Calculated properties

trigonal CrInZn2S5 [P3m1]
functional: r2SCAN+rVV10
remark: the magnetic order is undecided
net magnetic moment μ: 0.33 μ_B/atom

orthorhombic ZrSrNSF [Pmmn]
functional: DFT-r2SCAN
net magnetic moment μ: 0.00 μ_B/atom

trigonal AuTiP [P3m1]
functional: r2SCAN+rVV10
net magnetic moment μ: 0.00 μ_B/atom

CuMn2Te2 [P4mm]
functional: DFT-r2SCAN
net magnetic moment μ: 0.00 μ_B/atom

kesterite Cu2ZnGeS4 [I-4]
functional: DFT-r2SCAN
net magnetic moment μ: 0.00 μ_B/atom

tetragonal Sn3Co8Ti9C6 [P4/mmm]
functional: DFT-r2SCAN
remark: the magnetic order is undecided
net magnetic moment μ: 0.00 μ_B/atom

Fe2Cr2O9 [P-1]
functional: r2SCAN+U+rVV10
net magnetic moment μ: 0.00 μ_B/atom

GaNbTe3 [Cmc21]
functional: r2SCAN+rVV10
remark: the magnetic order is undecided
net magnetic moment μ: 0.10 μ_B/atom

tetragonal Sn2AlCuP4 [I-4]
functional: r2SCAN+rVV10
net magnetic moment μ: 0.00 μ_B/atom

rutile-type ZrO2 [P4_2/mnm]
functional: DFT-r2SCAN
net magnetic moment μ: 0.00 μ_B/atom

tetragonal BeGe5Sb2 [P-4m2]
functional: DFT-r2SCAN
net magnetic moment μ: 0.00 μ_B/atom

CaCdO2 [P4/mmm]
functional: DFT-r2SCAN
net magnetic moment μ: 0.00 μ_B/atom

WBO4 [I41/a]
functional: r2SCAN+U
net magnetic moment μ: 0.00 μ_B/atom

Mg2BeO3 [Cmc21]
functional: DFT-r2SCAN
net magnetic moment μ: 0.00 μ_B/atom

trigonal Mo13V6N20 [P-31m]
functional: DFT-r2SCAN
net magnetic moment μ: 0.00 μ_B/atom

tetragonal Nb2HfO5 [I-4m2]
functional: DFT-r2SCAN
net magnetic moment μ: 0.00 μ_B/atom